Simulation summary

orthorhombic Ba2Ti5O9 (Pmm2) / r2SCAN+U / atomic volume: 12 Å3/atom
tetragonal CaFeC (P4/nmm) / r2SCAN with spin-orbit coupling, self-consistent / MCA constant K from self-consistent r2SCAN calculations: -0.12 MJ/m³ / MAE per magnetic atom (r2SCAN, self-consistent): -0.0361 meV
tetragonal Fe5Ga2Si(101) (I4/mmm) / DFT (r2SCAN) / vacuum work function: 4.4 eV
thortveitite-type Sc2Si2O7 / DFT (r2SCAN) / calculated band-gap energy: 5.0 eV